Calculated properties

We ran DFT-r2SCAN on Fr1 Li1 O4 S1 (space group Pnma) and found that its field gradient Vzz (Fr) is 9.07 ×10²¹ V/m², its field gradient's asymmetry (Fr) is 0.24, its field gradient Vzz (Li) is -0.039 ×10²¹ V/m², its field gradient's asymmetry (Li) is 0.94, its quadrupole coupling size (Li) is 0.038 MHz and its highest NQR line (Li) is 0.022 MHz.
When Ba2 F1 Nb1 O9 P2 (space group P21) is calculated with DFT-r2SCAN, the field gradient Vzz (Nb) is -7.52 ×10²¹ V/m², the field gradient's asymmetry (Nb) is 0.24, the quadrupole coupling size (Nb) is 58.2 MHz, the highest NQR line (Nb) is 9.65 MHz, the field gradient Vzz (F) is 2.89 ×10²¹ V/m² and the field gradient's asymmetry (F) is 0.93.